Calculated properties

r2SCAN+rVV10 on r2SCAN geometries predicts that one impact of a neutral 25 eV Cl atom on reconstructed bare β-Si<sub>3</sub>N<sub>4</sub>(0001) (perpendicular impact, aimed 1.78 Å laterally from a N atom 0.8 Å beneath the top and 0.46 Å from a Si atom 1.9 Å beneath the top, 0 K slab, at the instant of greatest force on the projectile) (remark: not checked against measurements; one trajectory, not a mean) has an E<sub>pot</sub> relative to the resting slab plus the isolated projectile of 13.53 eV.
RPBE on r2SCAN geometries predicts that one impact of a neutral 25 eV Ar atom on α-cristobalite SiO2(101) with 4.9 OCH3 per nm² (incident along the normal, on a line that passes 2.00 Å from H 1.9 Å above the top and 1.51 Å from H 0.6 Å above the top, slab at 0 K, at the moment of the greatest force on the projectile) (remark: not checked against measurements; one trajectory, not a mean) has an E<sub>pot</sub> relative to the resting slab plus the isolated projectile of 13.27 eV.
r²SCAN gives one impact of a neutral 25 eV H atom on Cl/Si(100)-(2×1) (two Cl per dimer, one on each atom) (normal incidence, aim point 0.1 Å from the highest-lying Si, line–atom distances 0.75 Å (Cl, 1.9 Å above top) and 0.10 Å (Si, at top), 0 K slab, at the peak of the force on the projectile) (remark: not checked against measurements; one trajectory, not a mean) an E<sub>pot</sub> relative to the resting slab plus the isolated projectile of 14.46 eV.
r2SCAN+rVV10 on r2SCAN geometries predicts that one impact of a neutral 25 eV N atom on clean (-111) surface of monoclinic HfO<sub>2</sub> (along the surface normal, aiming point 0.1 Å from the uppermost Hf atom, trajectory missing O at the top by 1.69 Å and Hf 0.9 Å below the top by 0.10 Å, 0 K slab, at the instant of maximum force on the projectile) (remark: not checked against measurements; one trajectory, not a mean) has an E<sub>pot</sub> relative to the resting slab plus the isolated projectile of 22.91 eV.
RPBE on r2SCAN geometries gives one impact of a neutral 35 eV Ar atom on F-bearing amorphous Al<sub>2</sub>O<sub>3</sub>, rearranged (normal incidence, aim point 0.1 Å from the highest-lying Al, line–atom distances 0.84 Å (F, 1.3 Å above top) and 0.10 Å (Al, at top), 0 K slab, at the peak of the force on the projectile) (remark: not checked against measurements; one trajectory, not a mean; a learned potential made the glass) an E<sub>pot</sub> relative to the resting slab plus the isolated projectile of 9.19 eV.
RPBE on r2SCAN geometries gives one impact of a neutral 75 eV Ar atom on clean (110)-oriented tungsten surface (incident along the normal, aimed at a point 0.1 Å from the middle of the widest gap between the top atoms, trajectory axis 1.57 Å from a surface-top W and 1.73 Å from another surface-top W, slab temperature 0 K, at maximum force on the projectile) (remark: not checked against measurements; one trajectory, not a mean) an E<sub>pot</sub> relative to the resting slab plus the isolated projectile of 52.77 eV.
r²SCAN gives one impact of a neutral 25 eV Ar atom on clean TiN(100) surface (normal incidence, impact parameter 1.08 Å to a topmost N and 1.12 Å to Ti at 0.2 Å below the top, T = 0 K, at maximum force on the projectile) (remark: not checked against measurements; one trajectory, not a mean) an E<sub>pot</sub> relative to the resting slab plus the isolated projectile of 13.83 eV.
PBEsol on r2SCAN geometries gives one impact of a neutral 35 eV Ar atom on (111) face of copper, initially clean, with 9.1 Cl per nm² added (0° incidence, aimed 0.1 Å from the midpoint of the widest opening between the uppermost atoms, line of flight 0.09 Å from a Cu atom lying 0.5 Å beneath the top and 1.39 Å from another Cu atom lying 2.5 Å beneath the top, T<sub>slab</sub> = 0 K, at the force maximum on the projectile) (remark: not checked against measurements; one trajectory, not a mean) an E<sub>pot</sub> relative to the resting slab plus the isolated projectile of 22.20 eV.
RPBE on r2SCAN geometries gives one impact of a neutral 5 eV H atom on GaN(0001), with three Cl for every four top Ga atoms (incident along the normal, aimed at a point 0.1 Å from the highest Ga atom, on a line that passes 1.78 Å from Cl 1.8 Å above the top and 1.85 Å from Cl 1.8 Å above the top, slab at 0 K, at the moment of the greatest force on the projectile) (remark: not checked against measurements; one trajectory, not a mean) an E<sub>pot</sub> relative to the resting slab plus the isolated projectile of 4.92 eV.